Simulation summary

| Crystal | Symmetry | experiment | Theory | Remark | Heat of formation [eV/atom] |
|---|---|---|---|---|---|
| rhombohedral NaKSe6At2 | R3, #146 | - | PBEsol | - | -0.25 |
| trigonal V2Nb4CN5 | P3m1, #156 | - | LDA | doubtful: it includes the strain energy of another functional's geometry | -1.31 |
| HfZn2Si | P4/mmm | - | AM05 | - | -0.37 |
| tetragonal FeSr2O2F2 | I4/mmm, #139 | - | PBEsol | - | -2.78 |
| rhombohedral Al3NiNb2 | R-3m, #166 | - | PET-OMat-S (machine-learned potential) | - | -0.50 |
| rhombohedral MoNa2Br6 | R-3, #148 | - | LDA | doubtful: it includes the strain energy of another functional's geometry | -1.23 |
| orthorhombic Al2PBi | Pmc21, #26 | - | r2SCAN | - | -0.30 |
| tetragonal In3BN2P2 | P-4m2, #115 | - | AM05 | - | 0.07 |
| rhombohedral Hg4CdTe5 | R3m, #160 | - | MS1 | - | -0.28 |
| Mg2CdZn3S6 | P3m1 | - | r2SCAN | - | -1.17 |
| In2Al2NP3 | P3m1 | - | LDA | - | -0.35 |
| CaCuAl | P-62m | - | HSE06 | - | -0.23 |
| TaIrGe | F-43m | - | PBEsol | - | -0.59 |
| tetragonal ZnZrHf3Mg | I4/mmm, #139 | - | PET-OMat-S (machine-learned potential) | - | -0.07 |
| monoclinic LaSeO3F | P21/m, #11 | - | SevenNet-l3i5+D3(BJ) (machine-learned potential) | - | -2.43 |
| tetragonal CuPdSc2 | P4/mmm, #123 | - | PET-OMAD-S (machine-learned potential) | - | -0.59 |
| Ni3C | R-3c | Ni3C (hexagonal, R-3c): formation enthalpy 36 kJ/mol (298 K) | RPA@r2SCAN | - | 0.13 |
| tetragonal ZnHfCd | I4mm, #107 | - | LDA | - | -0.14 |
| orthorhombic Al4AuRu3 | Pmmm, #47 | - | PBEsol | - | -0.66 |
| triclinic TiZrHfTe3S3 | P1, #1 | - | BEEF-vdW | - | -1.14 |
| monoclinic Al4Pt4RhIr | C2/m, #12 | - | TM | - | -0.73 |
| orthorhombic CoMnFe2Sr2Si4 | C222, #21 | - | PBEsol | - | -0.43 |
| tetragonal AgWTaTi | P4mm, #99 | - | vdW-DF2 | - | 0.10 |
| TmBi2O4Br | P4/mmm | - | MACE-MPA-0 (machine-learned potential) | - | -2.19 |
| trigonal NaRbTeCl6 | P312, #149 | - | PET-MAD-S 1.6 (machine-learned potential) | - | -1.41 |
| RhIn2 | I4/mcm | - | vdW-DF-cx | - | -0.32 |
| In2BP3 | I-4m2 | - | PET-OMAD-S (machine-learned potential) | - | 0.04 |
| InGa6As7 | R3m | - | r2SCAN | - | -0.43 |
| rhombohedral AlSe | R3m, #160 | - | rev-vdW-DF2 | - | -0.74 |
| monoclinic W2ZrN3 | Cm, #8 | - | PBEsol | - | -0.85 |
| orthorhombic V2ZrC2 | Immm, #71 | - | HSE06 | - | -0.81 |
| Ba2Ca2SiGeS8 | Pm | - | HSE06 | - | -1.66 |